{"formula": "HfZr(101̄0)", "sg": "R3̄m, #166", "case": "6.4 Å slab", "xc": "PBE", "work function [eV]": 3.68}
{"formula": "N₂WZr", "sg": "P6̄, #174", "xc": "PET-MAD-S 1.6 (machine-learned potential)", "volume [Å³ per atom]": 11.8}
{"formula": "MgCd2O3", "sg": "P-3m1", "case": "(10-10) surface, 8.4 Å film", "xc": "PBE", "work function [eV]": 5.11}
{"formula": "Cu₃Ni(112̄0)", "sg": "R3̄m, #166", "case": "7.4 Å slab", "xc": "r2SCAN", "work function [eV]": 4.36}
{"formula": "HfSTe₃W", "case": "sheet", "xc": "r2SCAN", "remark": "doubtful", "work function [eV]": 5.03}
{"formula": "Al₃As₃Ga₂Sb₂", "sg": "P1, #1", "case": "neutral Al antisite on the Sb site (next to 3 Al and 1 Ga), 30-atom cell, chemical potentials of the pure elements", "xc": "SevenNet-l3i5 (machine-learned potential)", "formation energy [eV]": 1.55}
{"formula": "LiNaSb₂Se₄(010)", "sg": "Cm, #8", "case": "5.7 Å slab", "xc": "PBEsol", "electron affinity [eV]": 4.37}
{"formula": "MgCd2ZnS4", "sg": "Cm", "xc": "PBEsol", "shortest distance between two atoms [Å]": 2.337}
{"formula": "AlSc₂Zn", "sg": "Fm3̄m, #225", "xc": "PBEsol", "lattice constant a [Å]": 6.665}
{"formula": "C₂NbZr", "sg": "R3̄m, #166", "xc": "LDA", "density of states within about 0.4 eV of the Fermi level [states/eV per atom]": 0.309}
{"formula": "Li₂NbO₆Ta(010)", "sg": "Amm2, #38", "case": "10.0 Å slab", "xc": "PBE", "mean distance to the nearest neighbour [Å]": 1.896, "distance between the film's outermost nuclei [Å]": 9.232, "shortest distance between two atoms [Å]": 1.771}
{"formula": "Ge₂SiSn(010)", "sg": "Fmm2, #42", "case": "H-capped slab of thickness 9.9 Å", "xc": "PBE+D3", "electron affinity [eV]": 3.94}
{"formula": "AsIn₃PSb", "sg": "Cm, #8", "xc": "PBEsol", "formation energy [eV per atom]": -0.14}
{"formula": "Al₄GaP₅", "sg": "I4̄, #82", "case": "neutral vacancy on the P sublattice (next to 4 Al), 30-atom cell, chemical potentials of the pure elements", "xc": "revPBE", "remark": "doubtful: it includes the strain energy of another functional's geometry", "formation energy [eV]": 4.14}
{"formula": "hcp Y", "sg": "P63/mmc", "case": "(11-20) surface, 5.4 Å film", "xc": "PBEsol", "density of states within about 0.2 eV of the Fermi level [states/eV per atom]": 2.063}
{"formula": "Co₂NiSi₆(112̄0)", "sg": "P3̄m1, #164", "case": "7.5 Å slab", "xc": "PBE", "work function [eV]": 5.01}
{"formula": "RuGe", "sg": "Pm-3m", "case": "(110) surface, 17.2 Å film", "xc": "PBEsol", "remark": "doubtful: it includes the strain energy of another functional's geometry", "surface energy [J/m²]": 1.60}
{"formula": "Hf₄N₅Ti", "sg": "R3̄m, #166", "case": "N-site C (site 3 of 3), 20% C-doped", "xc": "rSCAN", "density of states within about 0.4 eV of the Fermi level [states/eV per atom]": 0.292}
{"formula": "L10 CoPt(110)", "sg": "P4/mmm, #123", "case": "5.6 Å slab", "xc": "EAM (force field)", "surface energy [J/m²]": 2.54}
{"formula": "Ge₂SSe", "sg": "Pmc2₁, #26", "case": "sheet, 3-layer-thick film", "xc": "PBE0@PBE", "remark": "doubtful", "electron affinity [eV]": 3.28}
{"formula": "tantalum(V) oxide", "case": "(010) film, approximately 13 Å thick", "xc": "PBE", "ionization energy [eV]": 5.60}
{"formula": "HfZrC2", "sg": "R-3m", "case": "(10-10) surface, 5.7 Å film", "xc": "PW91", "remark": "doubtful: it includes the strain energy of another functional's geometry", "surface energy [J/m²]": 3.76}
{"formula": "AsCaLi(101̄0)", "sg": "P6̄2m, #189", "case": "18.6 Å slab", "xc": "PBE", "ionization energy [eV]": 2.96}
{"formula": "hexagonal Laves phase CaMg₂", "case": "neutral vacancy on the Ca sublattice, in the magnesium-rich limit, using a cell of 36 atoms", "xc": "PBEsol", "remark": "doubtful", "formation energy [eV]": 1.34}